Simulation summary

1. tetragonal GaB$_{4}$P$_{4}$Sb (I$\bar{4}$): HSE06 calculated band gap 1.68 eV
2. orthorhombic Ca$_{2}$CdSb$_{2}$ (Pnma), (010) slab, 6.9 Å film: HSE06 calculated band gap 0.63 eV
3. triclinic K$_{2}$MnHgCl$_{6}$ (P$\bar{1}$), (110) slab, 7.2 Å film: HSE06 (remark: not the ground state; doubtful: the cells may differ in a second way, such as a distortion that only some of them made, so their differences needn't come from the stated change) calculated band gap 4.07 eV
4. InAl3As3Sb (Cm): HSE06 calculated band gap 1.06 eV
5. Ba2TiSe4, (100) film, about 7 Å thick (on the ordered crystal's own axes), with S for the outermost Se: PBEsol+DMFT calculated band gap 0.00 eV
6. W2TiVO8 (Imm2), (010) surface, 10.1 Å film: HSE06 calculated band gap 0.00 eV
7. tetragonal BaIr$_{4}$Ge$_{6}$ (I$\bar{4}$2m), (001) slab, 9.0 Å film: r²SCAN calculated band gap 0.00 eV
8. hexagonal perovskite rubidium cobalt trichloride, (11$\bar{2}$0) slab, 13.8 Å film: HSE06 (remark: doubtful: the cell's symmetry or starting geometry may have kept it from a lower structure) calculated band gap 3.91 eV
9. hexagonal Ba$_{3}$Sr$_{3}$Ca (P6$_{3}$/m): MS-B86bl calculated band gap 0.00 eV
10. L12 TaRh$_{3}$: rSCAN calculated band gap 0.00 eV
11. tetragonal AlBN$_{2}$ (P$\bar{4}$m2), (100) slab, 7.0 Å film: r²SCAN calculated band gap 2.65 eV
12. CuInS2, (010) film, about 8 Å thick (on the ordered crystal's own axes): MGGAC calculated band gap 1.18 eV
13. tetragonal La$_{2}$Y$_{4}$Sn$_{3}$O$_{2}$ (I4/mmm), (101) slab, 9.1 Å film: r2SCAN+rVV10 (remark: doubtful: the gap is so narrow that the bands may be crossed or inverted) calculated band gap 0.03 eV
14. Fr$_{3}$Bi, (110)-oriented film, about 10 Å thick, with Li for the outermost Fr: HISS calculated band gap 0.00 eV
15. trigonal Na$_{3}$HCl$_{2}$ (P$\bar{3}$m1): HSEsol calculated band gap 5.09 eV
16. Ba2MgAu, (110) film, about 8 Å thick (on the ordered crystal's own axes), with Ni for the outermost Au: HSE06 calculated band gap 0.00 eV